Calculated properties

formula & symmetry & method & mean distance from K to its 5 nearest neighbours [Å] \\
\hline
ordered K$_{0.5}$Rb$_{1.5}$PdH$_{2}$ & Amm2, no. 38 & r2SCAN & 2.998 \\
ordered K$_{1.5}$Rb$_{0.5}$PdH$_{2}$ & Amm2, no. 38 & r2SCAN & 2.920 \\
ordered K$_{0.5}$Rb$_{0.5}$IBr$_{0.5}$Cl$_{0.5}$ & P1, no. 1 & PBEsol & 3.263 \\